Computed values

## P4_12_12 SiO2(100)/Cmcm Al2TiO5(010) interface
r2SCAN+rVV10 with HSE06 band edges results
valence offset (film less substrate): -0.938 eV
conduction offset (film less substrate): 1.90 eV

## P63/mmc BN(0001) on P-3m1 SrMg2N2(0001), fit 2
r2SCAN+rVV10 with HSE06 band edges results
valence offset (film less substrate): -1.36 eV
conduction offset (film less substrate): 1.21 eV

## Pm-3m SrZrO3(100)/Fm-3m LiF(100) interface
r2SCAN+rVV10 with HSE06 band edges results
valence offset (film less substrate): 3.74 eV
conduction offset (film less substrate): -3.26 eV

## Fm-3m CaF2(110)/C2/m AlNbO4(20-1) interface, lattice match 2
r2SCAN+rVV10 with HSE06 band edges results
valence offset (film less substrate): -3.36 eV
conduction offset (film less substrate): 1.01 eV

## Pnma LaGaO3(110)/R-3m CsICl2(01-12) interface
r2SCAN+rVV10 with HSE06 band edges results
valence offset (film less substrate): -0.349 eV
conduction offset (film less substrate): 1.95 eV

## Fm-3m PbF2(111)/Fm-3m Cs2PtCl6(111) interface
r2SCAN+rVV10 with HSE06 band edges results
valence offset (film less substrate): 0.150 eV
conduction offset (film less substrate): 2.42 eV

## P-31m Li2ZrF6(10-10)/I4_1/a CaMoO4(101) interface
r2SCAN+rVV10 with HSE06 band edges results
valence offset (film less substrate): -3.42 eV
conduction offset (film less substrate): 0.748 eV

## R-3 CaPtF6(10-11)/Pnna GeAsSe(001) interface
r2SCAN+rVV10 with HSE06 band edges results
valence offset (film less substrate): -2.04 eV
conduction offset (film less substrate): 0.330 eV

## P6_3mc CdSe(10-10)/I4/mmm BaO2(110) interface
r2SCAN+rVV10 with HSE06 band edges results
valence offset (film less substrate): 0.127 eV
conduction offset (film less substrate): -2.27 eV

## F-43m ZnSe(110) on Fd-3m ZnGa2O4(110)
r2SCAN+rVV10 with HSE06 band edges results
valence offset (film less substrate): 2.44 eV
conduction offset (film less substrate): 0.364 eV

## P4/nmm LaOBr(001)/Immm Sr2PdO3(001) interface
r2SCAN+rVV10 with HSE06 band edges results
valence offset (film less substrate): -3.54 eV
conduction offset (film less substrate): -0.543 eV

## Fm-3m KBr(100) on P4/nmm BaHI(001)
r2SCAN+rVV10 with HSE06 band edges results
valence offset (film less substrate): -1.54 eV
conduction offset (film less substrate): 0.478 eV

## P-3m1 MgBr2(0001)/R3m MoS2(0001) interface
r2SCAN+rVV10 with HSE06 band edges results
valence offset (film less substrate): -2.14 eV
conduction offset (film less substrate): 1.91 eV

## R-3c AlF3(01-12)/R-3 BaSnF6(01-12) interface
r2SCAN+rVV10 with HSE06 band edges results
valence offset (film less substrate): -0.410 eV
conduction offset (film less substrate): 2.58 eV

## P6_3mc MgTe(10-10)/P-3m1 CaMg2As2(0001) interface
r2SCAN+rVV10 with HSE06 band edges results
valence offset (film less substrate): -1.01 eV
conduction offset (film less substrate): 0.262 eV

## Fm-3m PbS(111)/Fm-3m Rb2PtCl6(111) interface
r2SCAN+rVV10 with HSE06 band edges results
valence offset (film less substrate): 2.44 eV
conduction offset (film less substrate): -0.134 eV